Computed values

According to PET-OMat-S (machine-learned potential), SnGeSb₂Te₅ [Cm, monoclinic] has a lowest optical phonon frequency at Γ (imaginary shown as negative) of -61.92 1/cm. At the PET-OMat-S (machine-learned potential) level, RuRh₂Co₂ [I4/mmm, tetragonal] shows a lowest optical phonon frequency at Γ (imaginary shown as negative) of 121.4 1/cm. At the SevenNet-0 (machine-learned potential) level, Ti₂CuAl₃ [Cm, monoclinic] shows a lowest optical phonon frequency at Γ (imaginary shown as negative) of 104.3 1/cm. According to PBE, Ta₂MoCo [Fm3̄m, cubic] has a lowest optical phonon frequency at Γ (imaginary shown as negative) of 142.1 1/cm. According to PET-OMat-S+D3(BJ) (machine-learned potential), CsTlClI [P4mm, tetragonal] has a lowest optical phonon frequency at Γ (imaginary shown as negative) of 17.74 1/cm. At the SevenNet-l3i5 (machine-learned potential) level, Si₃Ge₂Sn [P3m1, trigonal] shows a lowest optical phonon frequency at Γ (imaginary shown as negative) of 60.66 1/cm. According to PBE, PdNiAu2 [P4/mmm] has a lowest optical phonon frequency at Γ (imaginary shown as negative) of 76.37 1/cm. At the PBE level, Fe₃Co₂Ni [P4/mmm, tetragonal] shows a lowest optical phonon frequency at Γ (imaginary shown as negative) of 130.7 1/cm.